{"compound": "RhNi3Si2", "space_group": "Pmc21", "method": "WC", "remark": "doubtful: it includes the strain energy of another functional's geometry", "energy of formation [eV per atom]": -0.68}
{"compound": "monoclinic Ga₂O₃", "measured": "band gap = 4.8 eV", "method": "DD-r²SCANH", "calculated widest gap near the Fermi level [eV]": 5.503, "calculated gap between filled and empty levels [eV]": 5.503}
{"compound": "monoclinic AuInSn", "space_group": "Cm", "system": "neutral Au vacancy defect (Vac_Au) (site 1 of 4), supercell of 36 atoms", "method": "HISS", "density of states within about 0.4 eV of the Fermi level [states/eV per atom]": 0.333}
{"compound": "trigonal BGaP₂", "space_group": "P3m1", "system": "(112̄0)-oriented surface, 7.0 Å thick", "method": "DFT (LDA)", "ionization potential [eV]": 5.54}
{"compound": "tetragonal Hf₃N₇Ti₄", "space_group": "I4mm", "method": "rev-vdW-DF2", "density of states within about 0.4 eV of the Fermi level [states/eV per atom]": 0.406}
{"compound": "Zr3VS8", "space_group": "R-3m", "system": "sheet, 2 layers", "method": "PBEsol+SOC", "density of states within about 0.2 eV of the Fermi level [states/eV per atom]": 0.386, "largest spin moment on one atom [μB]": 1.008, "largest orbital moment on one atom, in size [μB]": 0.026}
{"compound": "monoclinic C₆Nb₂Ta₃V", "space_group": "C2/m", "system": "(010)-oriented surface, 4.7 Å thick", "method": "DFT-r2SCAN", "work function [eV]": 4.05}
{"compound": "cubic FeRuScZr", "space_group": "F4̄3m", "system": "Hf atom occupying a Zr lattice site (Hf_Zr), 1 out of 8", "method": "SOGGA", "remark": "doubtful", "density of states within about 0.4 eV of the Fermi level [states/eV per atom]": 0.985}
{"compound": "ZrSn2SSe5", "space_group": "Cm", "method": "HSE06+D3", "mean spacing of the layers [Å]": 6.352}
{"compound": "cubic MnNiSn", "space_group": "F4̄3m", "system": "(110)-oriented surface, 4.1 Å thick", "method": "PBEsol+SOC", "net moment [μB per atom]": 1.39}
{"compound": "Ca2Pt3PdGe4", "space_group": "P-4m2", "system": "neutral Pd-on-Pt antisite (4-fold site), 30-atom cell, from the pure elements", "method": "DFT-r2SCAN", "defect formation energy [eV]": 0.26}
{"compound": "monoclinic BaMgS₄Si", "space_group": "P2₁/m", "system": "neutral native S interstitial (Sᵢ), supercell of 28 atoms", "method": "DFT-PBEsol", "calculated widest gap near the Fermi level [eV]": 2.745, "calculated gap between filled and empty levels [eV]": 2.745}